Computed values

According to transition-state theory on r2SCAN+rVV10, the reaction Ru(PhEt)(Et-chd) → Ru(PhEt)* + Et-chd (Ru(PhEt)(Et-chd) = (1-ethyl-1,4-cyclohexadiene)(ethylbenzene)ruthenium) at a full inhibitor layer of butanal (bound by butanal → C4H8O*; 0.9 per nm²) on a-Si3N4 slab terminated by NH2 (4.3 nm⁻²) and NH (4.3 nm⁻²) (1.16 nm² cell, gas at 10 Pa) (remark: not checked against measurements; from a constrained structure, not a true saddle; its edge-sharing tetrahedra may be unusually reactive; one patch of a glass that a learned potential made; the slab has a lower form; with estimated vibrations) has a log10 of the net rate per site in s⁻¹, ignoring competing reactions (150 °C) of -17.8, a log10 of the net rate per site in s⁻¹, ignoring competing reactions (250 °C) of -13.4 and a log10 of the net rate per site in s⁻¹, ignoring competing reactions (350 °C) of -10.4.
At the r2SCAN with HSE06 band edges level, Fe replacing Ge in hexagonal germanium oxide (remark: this method missed its lab check on levels) shows a zero phonon line (hole capture at charge -1) of 2.92 eV, a relaxation energy (hole capture at charge -1) of 0.99 eV, a mean phonon energy (hole capture at charge -1) of 70 meV, a lower bound on the Huang Rhys factor (hole capture at charge -1) of 14.1, a classical barrier to nonradiative capture (hole capture at charge -1) of 0.95 eV and an emission width at 300 K (hole capture at charge -1) of 0.66 eV.